Crystal, Case, Functional, Remark, Result
amorphous In-Ga-O with In:Ga = 1:5, "Ga atom (bonded to 5 O; 2.83 Å from the defect) at interstitial H (charge -1; as H on metal; nearest metals Ga at 1.5 Å, Ga at 2.8 Å, Ga at 3.1 Å, Ga at 3.3 Å and In at 3.4 Å)", r²SCAN, "not checked against measurements; a learned potential made the glass; usually not the lowest form at this charge; without the cell's charged background, about 0.2 eV higher per unit of positive charge; with the core hole its sign may differ", "initial-state Ga 1s binding energy relative to the average for gallium in the defect-free film -0.04 eV; ΔEB(Ga 1s, initial state) with respect to the same site in the defect-free cell 0.01 eV"
"otherwise clean Si0.5Ge0.5(001)-2×1, strained to the lattice of Si (−2.0%)", "reaction SiH2* → SiH* + H* (decomposition of an adsorbed fragment; the group's H moves to a surface Ge atom that is bonded to its site) bridging neighbouring atoms of two dimers in one row (Si and Si), 2.36 nm² cell", transition-state theory on rev-vdW-DF2//r2SCAN+rVV10, r2SCAN+rVV10 missed its lab check on barriers; one random arrangement of the alloy; the reference surface relaxed to a lower form, "decadic logarithm of the kinetic constant for passing over the barrier, k in s⁻¹, at 400 °C 5.1; decadic logarithm of the kinetic constant for passing over the barrier, k in s⁻¹, at 600 °C 6.9; decadic logarithm of the kinetic constant for passing over the barrier, k in s⁻¹, at 800 °C 8.1; decadic logarithm of the kinetic constant for passing over the barrier, k in s⁻¹, at 1000 °C 8.9"
bare (111) face of copper, "reaction [C5H7O2]* + AlMe2(OiPr) → Me* + [C5H7O2]AlMe(OiPr)* (AlMe2(OiPr) = isopropoxodimethylaluminium) at a full inhibitor layer of acetylacetone (enol) (bound by Hacac → C5H7O2* + ½ H2; 2.7 per nm²), 1.48 nm² of surface per supercell", r2SCAN+rVV10, "not checked against measurements; a product has no bond to the surface, and might desorb", "reaction energy before product desorption, relative to the separated reactants -2.42 eV"
electron ionization of gaseous TaCl5(PH3) with neutral loss of TaCl5 to leave PH3⁺ and 2 free electrons, -, ωB97M-V//ωB97X-D3(BJ), not checked against measurements, thermodynamic energy threshold E_thr at 0 K 10.45 eV
one Ni adatom on free-standing monolayer 1T-PtSe2 with one Pt vacancy, -, r2SCAN+rVV10, not checked against measurements; a much deeper state that heals the lattice may be missing; a lower state that displaces an atom of the sheet isn't counted, penetration barrier through the sheet from the most stable site 1.50 eV
polar orthorhombic Hf0.5Zr0.5O2 with Si substituting for 9.38% of the cations, "stress-free, one Zr15Hf14Si3O64 SQS, monodomain, 1 = long axis, 3 = polarization direction with fluorite as the nonpolar reference", r2SCAN+rVV10, not checked against measurements, C44 72 GPa; C55 45 GPa; C66 90 GPa
interstitial oxygen in amorphous indium gallium zinc oxide (In:Ga:Zn = 3:1:1), "at a site where it rests at charge 0 as a peroxide ion, with O bonded to Ga at 1.95 Å, Zn at 2.14 Å, In at 2.30 Å, and O bonded to Zn at 2.09 Å, In at 2.26 Å, In at 2.43 Å, Fermi level at the conduction band minimum, against ½O2", HSE, "a learned potential made the glass; not checked against measurements, and a related check on crystals missed; one site in one model", "defect formation energy, q = 0 1.01 eV"
Cu(C2H4) adsorbed on the Al-terminated θ-CuAl2(001) surface, -, r2SCAN+rVV10//rev-vdW-DF2, "the same calculation in rev-vdW-DF2 missed its lab check; some starts fell apart, so it may be short-lived", formation energy E_f with respect to solid copper and gaseous CH4 and H2 1.93 eV
monoclinic (P21/c) Hf0.5Zr0.5O2 with Sn on 12.5% of the cation sites, "stress-free, one quasi-random Hf14Zr14Sn4O64 cell", r2SCAN+rVV10, -, monoclinic angle β 98.8 deg; volume per cation site 34.67 Å3
Si(100)-(2×1):H with one H per dimer atom, "reaction Si-H* + B2H6 → Si-B2H5* + H2, 1.18 nm² of surface per supercell", ωB97M-V//r2SCAN+rVV10, not checked against measurements; other bonds change too; the gaseous product is hardly bound there, "reaction energy before product desorption, relative to the separated reactants 1.19 eV"
reaction Pt(CH3)2(cod)(g) + 1/3 Si3H8(g) → PtSi(s) + 5 C2H2(g) + 16/3 H2(g), "cod: 1,5-cyclooctadiene", ωB97M-V with measured sublimation enthalpies and rev-vdW-DF2's formation energy of the solid, this method missed its lab check, ΔH_rxn(298 K) 9.11 eV
am-InGaZnO4, "O atom (bonded to 1 In, 1 Ga and 2 Zn; 3.62 Å from the defect) at interstitial H (charge -1; as H on metal; nearest metals In at 1.9 Å, In at 1.9 Å, Ga at 2.8 Å, Ga at 2.8 Å and Zn at 3.2 Å)", r²SCAN, "not checked against measurements; a learned potential made the glass; usually not the lowest form at this charge; includes a lasting rearrangement of the glass; without the cell's charged background, about 0.2 eV higher per unit of positive charge; with the core hole its sign may differ", "initial-state O 1s binding energy relative to the average for oxygen in the defect-free film -0.34 eV; ΔEB(O 1s, initial state) with respect to the same site in the defect-free cell -0.21 eV"
Br atom elimination from SbOBr3 upon gas-phase electron capture to leave the SbOBr2⁻ anion, -, PBE0-D3(BJ)//ωB97X-D3(BJ), not checked against measurements, thermodynamic energy threshold E_thr at 0 K -1.85 eV
amorphous Si3N4, "one Kr atom, at one cell's lowest site, centred 2.24 Å from the nearest atom of the undisturbed glass, closest contact Kr to N 2.58 Å, at rest", r2SCAN+rVV10, a learned potential made the glass, harmonic vibrational frequency of the guest's highest mode with the glass atoms frozen 230 cm-1; 2nd highest guest harmonic frequency in the frozen-host approximation 180 cm-1; 3rd highest harmonic frequency of the guest (host atoms fixed) 130 cm-1
interstitial H in amorphous In-Ga-Zn oxide (In:Ga:Zn = 10:1:1), "177-atom sample no. 7, Fermi level at the conduction band minimum, against ½H2", DD-PBE0, a learned potential made the glass; not checked against measurements, "defect formation energy at the lowest-energy site, q = +1 -1.11 eV; defect formation energy at the lowest-energy site (q = -1, only the hydride counted for q = -1) 0.16 eV"
"model ruthenium native oxide, disordered RuO2 on Ru(0001), OH density 3.8 per nm²", "reaction HfCl4 → HfCl3* + Cl* at a full inhibitor layer of acetylacetone (enol) (bound by Hacac + OH* → C5H7O2* + H2O; 2.5 per nm²), supercell area 1.57 nm², p_gas = 10 Pa", transition-state theory on rev-vdW-DF2//r2SCAN+rVV10, "not checked against measurements; its electronic state is in doubt; one patch of a glass that a learned potential made; the product can fall back, so it assumes a further step that takes 1 s; with estimated vibrations", "log10(r_net / s⁻¹) per site at 150 °C, competing reactions neglected -2.2; log10(r_net / s⁻¹) per site at 250 °C, competing reactions neglected -3.4; log10(r_net / s⁻¹) per site at 350 °C, competing reactions neglected -5.2"